First-principles data

Compound; Symmetry; Case; Theory; Remark; Result; experiment
cubic V4AlSe8; #216; with the lattice vectors of V4AlS8; DFT (r2SCAN); -; net spin moment 0.38 μ_B/atom; -
GaSe; -; free-standing 2D crystal; HSE06@PBE; -; electron affinity 3.30 eV; -
cubic ordered Hf0.25Zr0.75S2; #215; -; DFT-PBE; doubtful; harmonic mean of the directional hole effective masses 0.674 mₑ; -
CSi3; P3m1; -; DFT (LDA); doubtful: it includes the strain energy of another functional's geometry; formation energy from the elements 0.29 eV atom⁻¹; -
rhombohedral ordered Cd0.5Hg0.5Se0.5Te0.5; #160; +3% isotropic strain within the (0001) plane; DFT-PBE; without LO-TO splitting; ω_max(Γ) 145 1/cm; -
cubic Sc3PbC; #221; -; PET-OMat-S (machine-learned potential); -; "Voigt–Reuss–Hill shear modulus 76.32 GPa; Young's modulus (Voigt–Reuss–Hill average) 180.9 GPa; stiffness matrix element C11 208.8 GPa; stiffness matrix element C12 39.14 GPa; stiffness matrix element C44 71.11 GPa; νH 0.185"; -
rock-salt VC; Fm-3m; -; DFT-PBEsol; -; "stiffness matrix element C44 198.4 GPa; νH 0.219; vL (polycrystal) 10.33 km s⁻¹; transverse acoustic velocity vT in polycrystalline form 6.197 km s⁻¹; θD from elastic constants 990.0 K"; Poisson's ratio 0.22 (298 K)
trigonal ordered Al0.25Ga0.75N; #156; -1.5% [11-20] uniaxial strain; DFT (r2SCAN); -; "harmonic mean of the directional hole effective masses 0.554 mₑ; strain energy per atom 2.461 meV per atom; tension-positive uniaxial stress -4.816 GPa"; -
GaBNP; Cm; -; DFT-PBEsol; -; electronic density of states near the Fermi level (within about 0.2 eV) 0.139 states/eV per atom; -
rhombohedral Cd2TiGeO6; #146; +1% isotropic strain within the (0001) plane; DFT-PBE; -; theoretical bandgap 2.16 eV; -
tetragonal BAlSb2; #115; -; DFT-PBE; without LO-TO splitting; ω_max(Γ) 498 1/cm; -
trigonal ordered AlTe0.25Se0.25S0.5; #156; +3% strain along the [11-20] axis, no transverse cell relaxation; PBEsol+D3(BJ); -; theoretical bandgap 0.20 eV; -